Computed values

crystal, space group, case, functional, remark, conduction band minimum below the vacuum level [eV]
MgVN₂, #166, "(112̄0) surface plane, 5.8 Å film", DFT-HSE06, doubtful, 3.02
orthorhombic palladium disulfide, -, "nanosheet, 1 layer", DFT-r2SCAN, -, 4.30